Calculations on O8 Sr3 V2 (space group R-3m) with r2SCAN+SOC yield an energy separation of the spin-split valence bands of 0.00 meV, a VB spin-splitting coefficient α of 0.00 eV Å, a conduction-band spin splitting of 0.00 meV and a linear spin-splitting coefficient of the conduction band of 0.00 eV Å. With r2SCAN+SOC, we obtain for perovskite LuGaO3 (space group Pnma) an energy separation of the spin-split valence bands of 0.00 meV, a VB spin-splitting coefficient α of 0.00 eV Å, a conduction-band spin splitting of 0.00 meV and a linear spin-splitting coefficient of the conduction band of 0.00 eV Å. Calculations on Bi1 Nb1 O4 (space group I41/a) with r2SCAN+SOC yield an energy separation of the spin-split valence bands of 0.00 meV, a VB spin-splitting coefficient α of 0.00 eV Å, a conduction-band spin splitting of 0.00 meV and a linear spin-splitting coefficient of the conduction band of 0.00 eV Å. Calculations on Cu2 Na1 P2 Rb3 (space group Pm) with r2SCAN+SOC yield an energy separation of the spin-split valence bands of 4 meV, a conduction-band spin splitting of 0.00 meV and a linear spin-splitting coefficient of the conduction band of 0.07 eV Å. Calculations on Se4 Tl3 V1 (space group I-43m) with r2SCAN+SOC yield an energy separation of the spin-split valence bands of 0.00 meV, a conduction-band spin splitting of 0.00 meV and a linear spin-splitting coefficient of the conduction band of 0.06 eV Å. With r2SCAN+SOC, we obtain for Ca3 Ga2 O6 (space group I4/mmm) an energy separation of the spin-split valence bands of 0.00 meV, a VB spin-splitting coefficient α of 0.00 eV Å, a conduction-band spin splitting of 0.00 meV and a linear spin-splitting coefficient of the conduction band of 0.00 eV Å. Calculations on As2 Cd3 O8 (space group P21/c) with r2SCAN+SOC yield an energy separation of the spin-split valence bands of 0.00 meV, a VB spin-splitting coefficient α of 0.00 eV Å, a conduction-band spin splitting of 0.00 meV and a linear spin-splitting coefficient of the conduction band of 0.00 eV Å. Calculations on Ca1 F8 H2 Pt1 (space group C2/m) with r2SCAN+SOC yield an energy separation of the spin-split valence bands of 0.00 meV, a VB spin-splitting coefficient α of 0.00 eV Å, a conduction-band spin splitting of 0.00 meV and a linear spin-splitting coefficient of the conduction band of 0.00 eV Å. With r2SCAN+SOC, we obtain for As2 Na4 Zn1 (space group R-3m) an energy separation of the spin-split valence bands of 0.00 meV, a VB spin-splitting coefficient α of 0.00 eV Å, a conduction-band spin splitting of 0.00 meV and a linear spin-splitting coefficient of the conduction band of 0.00 eV Å. With r2SCAN+SOC, we obtain for C4H18B12 (space group C2/c) an energy separation of the spin-split valence bands of 0.00 meV, a VB spin-splitting coefficient α of 0.00 eV Å, a conduction-band spin splitting of 0.00 meV and a linear spin-splitting coefficient of the conduction band of 0.00 eV Å. With r2SCAN+SOC, we obtain for Cs3Pb2SnCl9 (space group P-3m1) an energy separation of the spin-split valence bands of 0.00 meV, a VB spin-splitting coefficient α of 0.00 eV Å, a CB split-off energy of 1.34 eV, a conduction-band spin splitting of 0.00 meV and a linear spin-splitting coefficient of the conduction band of 0.00 eV Å. With r2SCAN+SOC, we obtain for Cr2 K2 O8 Pb1 (space group R-3m) an energy separation of the spin-split valence bands of 0.00 meV, a VB spin-splitting coefficient α of 0.00 eV Å, a conduction-band spin splitting of 0.00 meV and a linear spin-splitting coefficient of the conduction band of 0.00 eV Å. With r2SCAN+SOC, we obtain for Ag3NbTe2S2 (space group Cmm2) an energy separation of the spin-split valence bands of 22 meV, a VB spin-splitting coefficient α of 0.39 eV Å, a conduction-band spin splitting of 0.00 meV and a linear spin-splitting coefficient of the conduction band of 0.07 eV Å. Calculations on TlBiOSe (space group P4/nmm) with r2SCAN+SOC yield an energy separation of the spin-split valence bands of 0.00 meV, a VB spin-splitting coefficient α of 0.00 eV Å, a conduction-band spin splitting of 0.00 meV and a linear spin-splitting coefficient of the conduction band of 0.00 eV Å. With r2SCAN+SOC, we obtain for B2 Ca1 O6 Th1 (space group R-3) an energy separation of the spin-split valence bands of 0.00 meV, a VB spin-splitting coefficient α of 0.00 eV Å, a conduction-band spin splitting of 0.00 meV and a linear spin-splitting coefficient of the conduction band of 0.00 eV Å. With r2SCAN+SOC, we obtain for K3 Na1 O8 Se2 (space group C2/c) an energy separation of the spin-split valence bands of 0.00 meV, a VB spin-splitting coefficient α of 0.00 eV Å, a conduction-band spin splitting of 0.00 meV and a linear spin-splitting coefficient of the conduction band of 0.00 eV Å.